Calculated properties

rutile SnO$_{2}$, Ta–Zn defect pair (Ta$_{\mathrm{Sn}}$–Zn$_{\mathrm{Sn}}$), charge 0, spin 1/2, about Cs symmetry, nucleus: Sn with 6 O at 2.01 to 2.14 Å, 2.14 Å from the atom with the most spin by hybrid DFT (HSE06) (remark: the isotropic part lacks core polarization) => isotropic ¹¹⁹Sn hyperfine coupling constant A$_{iso}$ 141 MHz, axial component b of the tin-119 hyperfine tensor (A∥ = A$_{iso}$ + 2b) 5.50 MHz
reaction ZrCl$_{4}$(PH$_{3}$)(g) + e⁻ → ZrCl$_{3}$(PH$_{3}$)⁻(g) + Cl(g) by CCSD(T)//ωB97X-D3(BJ) (remark: not checked against measurements) => thermochemical threshold at 0 K 3.37 eV
gaseous GeCl2(NMe2), name: dichloro(dimethylamido)germanium by binary-encounter-Bethe (BEB) theory on G0W0 levels//ωB97X-D3(BJ) (remark: not checked against measurements) => ionization rate constant K$_{iz}$ for Maxwellian electrons at T$_{e}$ = 2 eV 5.2e-16 m³/s, ionization rate constant K$_{iz}$ for Maxwellian electrons at T$_{e}$ = 3 eV 4.1e-15 m³/s, ionization rate constant K$_{iz}$ for Maxwellian electrons at T$_{e}$ = 5 eV 2.6e-14 m³/s, ionization rate constant K$_{iz}$ for Maxwellian electrons at T$_{e}$ = 10 eV 1.3e-13 m³/s
amorphous In-Ga-Zn oxide (In:Ga:Zn = 3:2:1), Zn atom (bonded to 4 O; 2.98 Å from the defect) at interstitial H (charge +1; as a hydroxyl; nearest metals Ga at 2.5 Å, In at 2.6 Å, In at 2.7 Å, In at 2.8 Å and In at 2.8 Å) by DFT (r2SCAN) (remark: not checked against measurements; a learned potential made the glass; without the cell's charged background, about 0.2 eV higher per unit of positive charge; with the core hole its sign may differ) => initial-state zinc 1s core-electron binding energy minus its mean value in the film without defects -0.06 eV, initial-state Zn 1s core-level binding energy shift relative to the same atom in the defect-free structure -0.06 eV
amorphous Ga2O3, O atom (bonded to 4 Ga at 1.91 to 2.14 Å), defect-free, quenched sample 5 by LAK on r²SCAN geometries (remark: such values missed their lab check; a learned potential made the glass) => ¹⁷O C_Q 2.60 MHz
hydroxylated (0001) surface of hexagonal La$_{2}$O$_{3}$ with 10.0 OH groups per nm², reaction O-H* + O-AlEt2* → (O)2AlEt* + C2H6 (later ligand exchange; following O-H* + AlEt3 → O-AlEt2* + C2H6; the grafted Al is bonded to one O and one OH of the surface), 1.20 nm² cell by transition-state theory on rev-vdW-DF2//r²SCAN+rVV10 (remark: r2SCAN+rVV10 missed its lab check on barriers; may be largely strain; other bonds change too) => log10 of k in 1/s for the activated step at a temperature of 100 °C 0.1, log10 of k in 1/s for the activated step at a temperature of 200 °C 2.8, log10 of k in 1/s for the activated step at a temperature of 300 °C 4.6, log10 of k in 1/s for the activated step at a temperature of 400 °C 5.8
aqueous Si-Br hydrolysis on post-halogen-etch Si (Si(SiH$_{3}$)$_{3}$-Br cluster) with H$_{3}$O⁺ as the acid, no further explicit waters, etchant at 1 mol/L, direct path with no adduct by DLPNO-CCSD(T)/CBS//B3LYP-D4 plus ωB97M-V/SMD solvation (remark: this method missed its lab check; with so few waters the barrier may be far off) => Gibbs free energy barrier at 25 °C (largest rise from the reactants or any preceding minimum) 213.5 kJ mol⁻¹, log10 of the reaction rate per bond in 1/s from the Eyring equation at 25 °C with 1 M etchant -24.6
rock-salt MgO, Ga–Li defect pair (Ga$_{\mathrm{Mg}}$–Li$_{\mathrm{Mg}}$), charge -1, spin 1/2, about C2v symmetry, nucleus: Mg with 6 O at 2.07 to 2.14 Å, 4.09 Å from the atom with the most spin, mean of 2 alike by DD-PBE0 on HSE06 geometries (remark: this charge is never the stable one; the isotropic part lacks core polarization) => isotropic hyperfine constant a(²⁵Mg) -5.87 MHz, b(²⁵Mg) = (A∥ − a)/2 -0.29 MHz
C (Fd$\bar{3}$m), Mg–O defect pair (Mg$_{\mathrm{C}}$–O$_{\mathrm{C}}$), charge +1, spin 3/2, about Cs symmetry, nucleus: C with 4 C at 1.52 to 1.55 Å, 5.38 Å from the atom with the most spin, mean of 2 alike by r²SCAN on HSE06 geometries (remark: the ground state is unsure) => Voronoi atomic spin population ρ 0.040 electrons
bare amorphous Al2O3, O atom (in C2H5O; bonded to C, and to Al of the surface; accepting an H bond from O) of reacted EtOH (split into C2H5O (on Al) and H (on O)), coverage 0.90 per nm² by r²SCAN ΔSCF on r²SCAN+rVV10 geometries (remark: one small patch, and a learned potential made the glass; other products may be lower) => binding energy E$_{b}$ of the oxygen 1s level with respect to the vacuum level of the surface without adsorbates (calibrated to one measured line) 537.04 eV, O 1s BE shift from the substrate signal 0.17 eV, O 1s initial-state shift vs. the substrate line -0.18 eV, core-hole screening contribution to the O 1s BE shift relative to the substrate signal 0.35 eV
shorted capacitor of polar (Pca21) Hf0.5Zr0.5O2 (001) on Ti-ended TiN(111) and under Nb-ended NbN(111), 8 cation planes thick, ordered alloy, rock-salt TiN and rock-salt NbN strained to fit the film, abrupt single-domain model, polarization counted from cubic fluorite, polarized away from the top interface by r²SCAN+rVV10 (remark: not checked against measurements; the film became distorted at an interface) => mean cation–anion relative polar displacement along the plane normal in the bulk 0.29 Å
tetragonal SrTiO$_{3}$, Co at the Ti position (Co$_{\mathrm{Ti}}$), charge 0, spin 1/2, about C1 symmetry, nucleus: Sr with 12 O at 2.68 to 2.83 Å, 3.33 Å from the atom with the most spin by hybrid DFT (HSE06) (remark: some of the distortion may be the host's own; the isotropic part lacks core polarization) => strontium-87 hyperfine tensor eigenvalue closest to zero -1.33 MHz, principal HFCC A(⁸⁷Sr), intermediate in magnitude -1.41 MHz, largest-magnitude principal value of the ⁸⁷Sr hyperfine tensor -2.40 MHz
amorphous In-Zn-O with In:Zn = 2:1, O atom (bonded to 3 In and 1 Zn; 3.57 Å from the defect) at interstitial H (charge -1; as a hydroxyl; nearest metals Zn at 2.5 Å, In at 2.6 Å, In at 2.6 Å, Zn at 2.7 Å and In at 2.9 Å) by LAK on r²SCAN geometries (remark: such values missed their lab check; a learned potential made the glass; it may ionize in a larger cell; metals trap two of the electrons, and in HSE06 such forms are almost never as stable as charge +1; includes a lasting rearrangement of the glass) => ¹⁷O C_Q 1.06 MHz
the reaction Cu(hfac)(cod)* + H* → Cu(cod)* + Hhfac* on Al/Cu-terminated η2-CuAl(001) (axes b < c < a), Hhfac: hexafluoroacetylacetone (enol), cod: 1,5-cyclooctadiene, hfac: hexafluoroacetylacetonate by r²SCAN+rVV10//rev-vdW-DF2 (remark: the same calculation in rev-vdW-DF2 missed its lab check; an adsorbed state has a lower form, perhaps behind a barrier; a lower path, on which other bonds change too, may exist; the path's real top is probably higher; probably too high; only an estimate, as no saddle converged) => activation energy relative to the separately adsorbed reactants 1.30 eV
OH adsorbed on Rh(111) precovered with 1.9 (EtCp) per nm², 1.57 nm² cell by r²SCAN+rVV10//rev-vdW-DF2 (remark: the same calculation in rev-vdW-DF2 missed its lab check on clean surfaces; the slab's lower magnetic state isn't used) => formation energy w.r.t. H$_{2}$O(g) + H$_{2}$(g) -0.16 eV
cleavage of the Si–O bond by H$_{3}$PO$_{4}$ in water for the Si(OSiH$_{3}$)(OH)$_{2}$-OSiH$_{3}$ cluster model of SiO$_{2}$, 2 further explicit waters, etchant at 1 mol/L, associative path by r²SCAN-D4/SMD//B3LYP-D4 (remark: this method missed its lab check) => free energy of the pre-reaction complex with respect to the isolated reactants at 25 °C 15.0 kJ mol⁻¹, G(TS1) − G(separated reactants) for Si–O formation at 25 °C 40.5 kJ mol⁻¹, free-energy difference at 25 °C (first intermediate, an adduct, minus separated reactants) 33.8 kJ mol⁻¹, Gibbs free energy of the second transition state (H transfer) relative to the separated reactants at 25 °C 60.3 kJ mol⁻¹, ΔG of the second intermediate vs. separated reactants (adduct, 25 °C) 59.1 kJ mol⁻¹, Gibbs free energy change from the separated reactants to the product complex at 25 °C 16.4 kJ mol⁻¹
amorphous In-Ga-O with In:Ga = 3:1, In atom (bonded to 6 O at 2.01 to 2.38 Å), defect-free, quenched sample 5 by r²SCAN with semicore states (remark: such values missed their lab check, which had only other elements; a learned potential made the glass) => C_Q(¹¹⁵In) -336 MHz
amorphous indium gallium zinc oxide with an atomic ratio of In:Ga:Zn = 2:3:1, O atom (of a hydroxyl; neighbours Ga at 1.87 Å (which has 4 O), Ga at 2.26 Å (5 O), In at 2.32 Å (6 O); H at 0.993 Å; 0.99 Å from the defect) at interstitial H (charge +1; as a hydroxyl; nearest metals Zn at 2.3 Å, Zn at 2.4 Å, Ga at 2.4 Å, Ga at 2.5 Å and In at 3.0 Å) by r²SCAN with half a core hole (remark: such values missed their lab check; a learned potential made the glass) => defect-induced shift of the same atom's O K-edge onset 1.84 eV, O K-edge XANES centroid shift (same atom, with defect minus without) 1.43 eV
surface step MoO$_{2}$F$_{2}$* + Al* → MoO$_{2}$F* + AlF* on an Mo(110) slab carrying 14.3 preadsorbed Al atoms per nm², 1.12 nm² cell by rev-vdW-DF2 (remark: this method missed its lab check on clean surfaces' barriers; an adsorbed state may be short-lived; it may split as it lands; the path may rise further; only an estimate, as no saddle converged; further bonds break past the saddle) => activation energy relative to the separately adsorbed reactants 0.73 eV
HfZrO4 (Pc), C on O's site next to Y on Zr's site, polar orthorhombic phase, Hf and Zr in alternate (001) planes, charge -1, on the O site with 2 Hf at 2.13 to 2.25 Å and 2 Zr at 2.13 to 2.26 Å by DFT (r2SCAN) => Bader partial charge q on one oxygen atom lying 2.3 Å from the defect center -1.34 e, Bader partial charge q on one oxygen atom lying 2.4 Å from the defect center -1.34 e, Bader partial charge q on one hafnium atom lying 2.6 Å from the defect center 2.49 e, Bader partial charge q on one zirconium atom lying 2.6 Å from the defect center 2.50 e, Bader partial charge q on one oxygen atom lying 2.6 Å from the defect center -1.33 e, Bader partial charge q on one oxygen atom lying 2.7 Å from the defect center -1.19 e
H interstitial in amorphous In-Si-O (In:Si = 5:1), 155-atom sample no. 5 by DFT (r2SCAN) (remark: a learned potential made the glass; not checked against measurements; the RPA puts such levels lower in energy) => +1/-1 charge-state transition level measured downward from the CBM (each charge at its preferred site, non-hydride configurations excluded at -1) -1.29 eV, (+1/-1) charge transition level below the conduction band minimum, between the most stable site of each charge state -0.72 eV
gas-phase dissociative ionization e⁻ + LaPhCl2 → LaCl2⁺ + Ph + 2 e⁻ by PBE0-D3(BJ)//ωB97X-D3(BJ) (remark: not checked against measurements) => thermochemical threshold at 0 K 9.20 eV
polar orthorhombic (Pca21) ZrO2 with V on 12.5% of the cation sites and N on 6.25% of the anion sites, stress-free, one quasi-random Zr28V4O60N4 cell, uniform polarization reversal through the tetragonal structure by r²SCAN+rVV10 (remark: the polar phase is strongly distorted; a more distorted form of the stress-free polar phase is lower) => mean displacement of the anion sublattice relative to the cation sublattice 0.403 Å, average effective charge carried by an anion during switching -1.96 e
hexagonal GaN, Ta at the Ga position (Ta$_{\mathrm{Ga}}$), charge +2 by r²SCAN + T-matrix (remark: not checked against measurements; the defect's scattering is probably a little low; a charged defect's resonance can depend on the cell's size) => ν$_{res}$, lowest resonant scattering frequency of phonons, sharp or broad, from phase shifts 3.5 THz